Computed values

Within ωB97X-D3(BJ), the transition state of the gas-phase protolysis MoO2(acac)2 + HCl → MoO2(acac)Cl + Hacac (singlet path; Hacac: acetylacetone (enol), acac: acetylacetonate) is found to have a H-O distance (forming bond) of 1.71 Å and a H-O Mayer bond order (forming bond) of 0.06. the gas-phase silylation Rh(hfac)(CO)2 + SiH2Cl2 → Rh(SiHCl2)(CO)2 + Hhfac (Hhfac: hexafluoroacetylacetone (enol), hfac: hexafluoroacetylacetonate) was studied in ωB97X-D3(BJ) (remark: an atom bridges the metal and another atom in the product), where its H-O distance (new bond in the second product) equals 0.99 Å and its H-O Mayer bond order (new bond in the second product) equals 0.88. Within ωB97X-D3(BJ), the product complex of the gas-phase silylation Sc(acac)3 + SiH4 → Sc(SiH3)(acac)2 + Hacac (singlet; Hacac: acetylacetone (enol), acac: acetylacetonate) is found to have a H-O distance (bond that the reaction forms) of 0.99 Å and a H-O Mayer bond order (bond that the reaction forms) of 0.90.